Computed values

CH₃CH(CH₃)OH* → CH₃CH(CH₃)O* + H* on Mo(110) precovered with 5.3 I/nm², 1.12 nm² surface supercell | optB88-vdW//rev-vdW-DF2 (remark: the same calculation in rev-vdW-DF2 missed its lab check on clean surfaces' barriers; any barrier to entering the layer is left out) | ETS relative to the gas-phase reactant: -0.28 eV
Ge(111) with a single hydrogen atom chemisorbed on each first-layer germanium atom, etch step (*Ge)GeH3 + *Ge-H → *Ge + *Ge + GeH4(g) (GeH4 leaving, with a neighbour's H; once the site has reacted with 2 H2), 1.25 nm² supercell | RPBE//r2SCAN+rVV10 (remark: r2SCAN+rVV10 missed its lab check on barriers) | activation energy: 0.88 eV
baddeleyite-type hafnium dioxide, indium–titanium complex (In_Hf–Ti_Hf), charge 0, spin 1/2, about C1 symmetry, nucleus: Ti with 7 O at 1.89 to 2.27 Å, part of the defect, 2.05 Å from the atom with the most spin | r2SCAN on HSE06 geometries (remark: transition-metal guests' couplings missed their lab check; a lower, rearranged state exists; much of the isotropic part may be the PAW potential's error; the orbital term is left out, and may be large; in a test radical the isotropic part was over 25% off the all-electron value) | isotropic HFCC of titanium-47: 5.53 MHz
subsurface interstitial B under the Rh(100) surface, 1.7 B atoms/nm², most stable site 2.15 to 4.3 Å deep | rev-vdW-DF2 | B z-coordinate relative to the top atoms of the clean slab (positive towards vacuum): -3.67 Å | shortest B–Rh distance: 2.03 Å | Bader charge on B: 0.31 e
orthorhombic iridium monosilicide (IrSi) in Pnma, No. 62, interstitial iodine diffusion, stable configuration: substitutional I on the Si sublattice plus the ejected Si atom | RPBE on rescaled r2SCAN geometries (remark: not checked against measurements; the lowest interstitial has a host atom off its site, which may take a high barrier to reach; the small cell strains the interstitial, raising its energy; the small cell strains the saddle, raising its energy; a lower path may have been missed; reaching this path from the most stable site may cost more) | migration energy Em within the (100) plane excluding ZPE: 2.52 eV | ZPE-corrected (100) in-plane migration barrier (ZPE from r2SCAN): 2.51 eV
cyclo[CH2CH2CH2CH2CH2CH2] adsorbed on Al/Ru-terminated RuAl(110) | optB88-vdW//rev-vdW-DF2 (remark: the same calculation in rev-vdW-DF2 missed its lab check) | ΔE_ads (negative for stable adsorption): -0.83 eV | formation energy relative to CH₄(g) and H₂(g): 3.00 eV
tetragonal lanthanum disilicide (LaSi₂) in I4₁/amd, No. 141, random vacancies on the Si sublattice, concentration 9% on the silicon sublattice, 6.2 per 100 sites overall | PBEsol (remark: from only one cell) | typical La–La NN distance: 4.05 Å | typical nearest-neighbor distance from La to Si: 3.10 Å | typical Si–Si NN distance: 2.36 Å
monoclinic zirconium oxide, manganese substituting for zirconium, charge -2, spin 5/2, about C1 symmetry, nucleus: Zr with 7 O at 1.97 to 2.33 Å, 3.85 Å from the atom with the most spin | PBEsol on HSE06 geometries (remark: hardly checked against measurements for such a metal; the isotropic part lacks core polarization) | axial hyperfine parameter b of ⁹¹Zr (defined by A∥ = a + 2b): -0.24 MHz
β-phase Ga₂O₃(010) surface after hydroxylation, with areal densities of 5.8 nm⁻² for terminal OH and 5.8 nm⁻² for bridging OH, reaction O-H* + InCl3 → O-InCl2* + HCl (first ligand exchange), surface cell area 1.37 nm² | ωB97M-V//r2SCAN+rVV10 (remark: not checked against measurements; a more strongly bound state lies off this path) | precursor-state adsorption energy before reaction (negative = bound): -2.25 eV
orthorhombic dinickel silicide (Ni₂Si) in Pnma, No. 62, Fe impurity, element-rich limits at μi = μi(pure element) or where a vacancy formation energy reaches zero, other compounds neglected | RPBE on r2SCAN geometries (remark: the same calculation in r2SCAN missed its lab check) | Ni-rich equilibrium activation enthalpy of diffusion via V_Ni, with its most stable site as the zero of energy: 2.63 eV | equilibrium activation energy Q for diffusion via Ni vacancies in the Si-rich limit, measured from its lowest-energy site: 1.43 eV
gaseous In(CH3)2F | ωB97X-D3(BJ) | permanent dipole moment: 3.74 D
one Ni adatom on unsupported puckered single-layer GeS | HSE06 (remark: the same atoms are lower as another defect; a hybrid suits the metal reservoir poorly; not checked against measurements) | neutral-state formation energy with face-centred cubic nickel as the reference phase: 1.08 eV